First-principles data

Ir(111), with a quarter layer of O in fcc hollows (2×2), surface Ir atom (bonded to O and 9 Ir, and to I of the adsorbate; 1.2 Å below the adsorbate-free surface's top heavy atom; one of 2 alike) beside reacted SiH2I2 (split into HISi (on Ir and O), OH (with O from the slab, with no bond to the surface) and I (on Ir)), coverage 0.98 per nm²
functional: PBEsol ΔSCF on r2SCAN+rVV10 geometries
remark: its lab check passed, but had no case like this; other products may be lower
BE(Ir 4f7/2) relative to the Fermi edge with single-line experimental calibration: 60.67 eV
Ir 4f7/2 binding energy shift relative to the substrate peak: -0.14 eV